Within r2SCAN meta-GGA, an O atom (bonded to 4 In; 2.93 Å from the defect) at an O vacancy holding one H (charge +1; as H on metal; the missing O was bonded to 2 In and 1 Ga; nearest metals In at 1.8 Å, In at 2.2 Å, Ga at 2.8 Å, In at 3.2 Å and In at 3.6 Å) in amorphous indium gallium zinc oxide with an atomic ratio of In:Ga:Zn = 10:1:1 (remark: not checked against measurements; a learned potential made the glass; without the cell's charged background, about 0.2 eV higher per unit of positive charge; with the core hole its sign may differ) is found to have an O 1s binding energy shift without final-state effects, relative to the O average in the defect-free film of 0.40 eV and an initial-state contribution to the O 1s binding energy shift, referenced to the same atom with no defect present of -0.01 eV.
An O atom (bonded to 3 In; 3.85 Å from the defect) at interstitial H (charge +1; as a hydroxyl; nearest metals In at 2.6 Å, In at 2.7 Å, In at 2.7 Å, In at 2.9 Å and In at 2.9 Å) in amorphous form of In2O3 was studied in r2SCAN meta-GGA (remark: such values missed their lab check; a learned potential made the glass), where its ¹⁷O C_Q equals 4.66 MHz and its quadrupolar asymmetry parameter ηQ equals 0.80.
Within optB86b-vdW on r2SCAN geometries, In diffusion via vacancies in nickel disilicide (Fm-3m) (Si-site substitutional–vacancy pair, vacancy also on the Si site) (remark: the same calculation in r2SCAN missed its lab check; an upper bound) is found to have an activation energy of diffusion at a fixed vacancy concentration of 1.02 eV.
Within RPBE//rev-vdW-DF2, *SiClCH2CHCH2 decomposition to *CH2CHCH2 + *SiCl over the Ni/Si-terminated (010) facet of NiSi (lattice constants b < a < c) (remark: not checked against measurements) is found to have an energy change of the surface reaction, each species adsorbed on its own of -0.11 eV.
Within DD-r2SCAN, a nearest-neighbor N_{i}–Ti_{Hf} pair in m-hafnium oxide (total spin moment of 0 μB in the +1 charge state and 1 μB in the 0 charge state, with a metastable structure in the +1 charge state) (remark: a lower electronic state was found; one charge is never the lowest (negative U); the host also self-traps holes; such barriers missed their lab check, and real ones can be far lower) is found to have a classical thermal barrier for hole capture from the 1D configuration-coordinate model, starting charge state 0 of 0.12 eV and an activation barrier for capture of a hole at charge 0, Marcus model of 0.10 eV.
Within HSE06-D3(BJ)//r2SCAN+rVV10, the etch step (*Si)Ge(OH)3 + H2O(g) → *SiH + Ge(OH)4(g) (H2O breaking the last Ge-Si back bond; once the site has reacted with 2 H2O) on (100)-oriented Si0.5Ge0.5 with a 2×1 surface whose dimer atoms each carry one H (scission of the 2.39 Å bond at the Ge with starting bonds Ge-O 1.78, 1.79, 1.80 Å and Ge-Si 2.39 Å, in-plane cell area 1.22 nm²) (remark: not checked against measurements; may include the relief of strain in an etched pit; one random arrangement of the alloy) is found to have a reaction energy from separated reactants to separated products of 0.17 eV, a reaction energy ΔEr (free reactants to adsorbed products, desorption excluded) of -0.37 eV and a desorption energy of the gas-phase product of 0.55 eV.
Within r2SCAN on r2SCAN+rVV10 geometries, a Ga atom (in C2H6Ga; bonded to 2 C, and to 2 O of the surface) of the adsorbed product of the step O-H* + GaMe3 → O-GaMe2* + CH4 on hydroxylated anatase TiO2(001) at a terminal OH coverage of 4.7 nm⁻² (θ = 0.78 nm⁻²) (remark: the real surface's full reconstruction is left out; the product may have lower forms) is found to have an initial-state Bader charge of Ga (no core hole) of 1.47 e, a Bader charge on Ga in the core-hole state, including the charge of the hole of 1.79 e and a change in adsorbate Bader electron population from the ground state to the core-hole state (overestimates electron transfer) of 0.24.
gaseous SnCl(NMe2) (name: chloro(dimethylamido)tin) was studied in binary-encounter-Bethe (BEB) theory on Hartree-Fock orbitals with an ωB97M-V threshold (remark: not checked against measurements), where its ⟨σ_ion v⟩ for Maxwellian electrons at kT_e = 2 eV equals 6.2e-16 m³/s, its ⟨σ_ion v⟩ for Maxwellian electrons at kT_e = 3 eV equals 4.2e-15 m³/s and its ⟨σ_ion v⟩ for Maxwellian electrons at kT_e = 5 eV equals 2.4e-14 m³/s.
The recoil ejection of Si from the surface of clean β-Si3N4 (0001) surface after reconstruction (Si bonded to 3 N atoms of the slab and 0.66 Å lower than the highest atom, initial velocity along the outward normal, 1.50 nm² supercell, T = 0 K) was studied in r2SCAN meta-GGA, where its mean silicon-nitrogen bond length to the surface before the kick equals 1.70 Å, its pre-recoil Bader charge QB of the Si that receives the kick equals 2.90 e and its mean Bader charge on the bonded N neighbors before the kick equals -2.22 e.
Within HSE06 (relaxed in HSE06), oxygen vacancy in amorphous mixed In–W oxide, metal ratio In:W = 5:1 (no. of sampled sites that can trap electrons: 20, Fermi level position: CBM) (remark: a learned potential made the glass; not checked against measurements; single trapped electrons weren't searched, and may be lower in hybrids) is found to have a share of sites most stable in charge state +2 of 50 % and a share of sites most stable in charge state 0 of 50 %.
Sb-doped MgZnO2 (Pmc2₁), 6.25% Sb_Mg, 1.3×10²¹ cm⁻³ (chemically ordered alloy, neutral supercell dopants, host r2SCAN lattice constants, m site symmetry, SOC neglected) was studied in r2SCAN meta-GGA (remark: not checked against measurements; another form is close in energy, and other methods may prefer it), where its mean energy of the Sb p level in the conduction band above the valence band edge equals 4.60 eV, its bottom of the Sb p level in the conduction band (above the valence band edge) equals 4.05 eV, its top of the antimony p level in the conduction band, referenced to the valence band top equals 5.44 eV, its filling fraction of the Sb p level lying in the CB equals 0.0 % and its share on Sb of the Sb p level in the conduction band equals 33 %.
a shorted capacitor of monoclinic (P21/c) HfO2 (001) between Ta-ended TaN(111) electrodes (8 cation planes thick, clamped to the polar phase's lattice, twofold axis a along the polar phase's long axis, rock-salt TaN strained to fit the film, abrupt single-domain model) was studied in r2SCAN+rVV10 (remark: the same calculation in HSE06 missed its lab check), where its (φn,top + φn,bottom)/2 equals 0.68 eV and its valence band offset to the electrode Fermi level, averaged over both interfaces equals 3.94 eV.